DFT results

Calculations on a (001)-oriented surface of gadolinium pyrosilicate (Gd2Si2O7) (No. 14) (O-terminated, with O and GdO2 beneath) with r2SCAN meta-GGA yield an outer atoms move out from slab middle (O) of -0.01 Å.
Calculations on a dilute Mn solute in TaW (Pm-3m) with r2SCAN meta-GGA (remark: it replaces W; with a chemical potential of -0.18 eV for the replaced atom) yield a heat of solution from its element of 0.17 eV.
With HSE06 hybrid DFT, we obtain for As on O's site in tetragonal BaTiO3 (P4mm) (site 1b at 0.5 0.5 0.04) (remark: further charges may be stable; By its imaginary polar vibration the perfect crystal would distort at 0 K, and these numbers are for the undistorted form) a transition level above valence band (+3/+1) of 2.41 eV, a transition level below conduction band (+3/+1) of 0.94 eV, a transition level above valence band (+1/-1) of 2.43 eV and a transition level below conduction band (+1/-1) of 0.92 eV.
With DD-RSH-CAM, we obtain for a vacancy on the O sublattice in magnesium niobate (MgNb2O6) (No. 60) (8d: 0.08, 0.12, 0.59) (remark: further charges may be stable) a transition level above valence band (-1/-2) of 5.49 eV and a transition level below conduction band (-1/-2) of 1.04 eV.
With r2SCAN meta-GGA, we obtain for Pd2Mn(001) (No. 62) (Pd-terminated, with Mn beneath) a work function of 4.21 eV.
With r²SCAN+rVV10 with HSE06 band edges, we obtain for ordered MgTe0.5Se0.5 (No. 156) a p type limit above valence band of 0.07 eV.
Calculations on a neutral vacancy on the Pb sublattice in PZT 50/50 (Pb2ZrTiO6) (No. 107) (μ_Pb at the Pb-rich limit) with r2SCAN meta-GGA yield a formation energy of 4.33 eV.
With r²SCAN with HSE06 band edges, we obtain for a vacancy on the N sublattice in ordered Ga0.25Al0.75N (No. 8) (lattice site 2a (0.44 0 0.76), growth environment most favourable for its incorporation) a formation energy with Fermi level in mid gap of 2.37 eV.
With r2SCAN meta-GGA, we obtain for the (110) surface of Sc2Ni2Sn (P4/mbm) (ending in half a plane of Sn over Sc) an outer atoms move out from slab middle (Sn) of -0.05 Å.
Calculations on a S-on-Ge antisite defect in BeAg2GeS4 (No. 82) with HSE06 hybrid DFT yield a transition level above valence band (-1/-2) of 1.84 eV and a transition level below conduction band (-1/-2) of 0.82 eV.
With HSE06 hybrid DFT, we obtain for CsH3P2O6(110) (No. 2) (P-terminated, with CsO beneath, from the bulk band edges) an electron affinity of -0.35 eV.
With r²SCAN with HSE06 band edges, we obtain for the O self-interstitial in beta-beryllium oxide a transition level above valence band (+1/0) of 1.09 eV, a transition level below conduction band (+1/0) of 8.05 eV, a transition level above valence band (0/-1) of 4.61 eV, a transition level below conduction band (0/-1) of 4.53 eV, a transition level above valence band (-1/-2) of 4.64 eV and a transition level below conduction band (-1/-2) of 4.50 eV.